Simulation summary

Q: What does DFT (r2SCAN) give for BiO2 [Pnna]?
A: The mean Bader charge (Bi) is 2.32 e and the mean Bader charge (O) is -1.16 e.

Q: What does DFT (r2SCAN) give for Au5Sc6 [Immm]?
A: The states at the Fermi level is 0.74 per eV per atom.

Task: estimate the r²SCAN+rVV10 shifted to the HSE06 gap result for C12H16Cl2N2Si [P-1].
Answer: refractive index at long wavelengths 1.77, electronic permittivity 3.12, refractive index at 589 nm 1.81, birefringence at long wavelengths 0.242, birefringence at 589 nm 0.272 and Abbe number 27

Q: What does r²SCAN+U+rVV10 give for CoPbTlCl5 [C2/c]?
A: The distance to the next valence band of its spin is 0.00 eV.

Task: estimate the r²SCAN+rVV10 shifted to the HSE06 gap result for PtRb2FrO2 [Pnnm].
Answer: refractive index at long wavelengths 1.97, electronic permittivity 3.88, refractive index at 589 nm 1.93, birefringence at long wavelengths 0.083, birefringence at 589 nm 0.134 and onset of direct absorption at 1 per μm 1.71 eV

Q: What does DFT (r2SCAN) give for Ba7H12Br2 [P-6]?
A: The hole mass (in the ab plane) is 13 m_e and the hole mass (along c) is 1.1 m_e.

Task: estimate the r²SCAN+U result for copper(II) tantalate [C2/m].
Answer: electrons per atom (filled shells, Cu 3d) 9.1, band centre from the valence band top (filled shells, Cu 3d) -3.05 eV, electrons per atom (filled shells, Ta 5d) 2.4, band centre from the valence band top (filled shells, Ta 5d) -3.62 eV, electrons per atom (filled shells, O 2p) 4.9 and band centre from the valence band top (filled shells, O 2p) -2.47 eV

Task: estimate the r²SCAN+rVV10 result for SnBa2P2 [P21/c].
Answer: nearest neighbours (Sn–P) 2.49 Å and nearest neighbours (Ba–P) 3.15 Å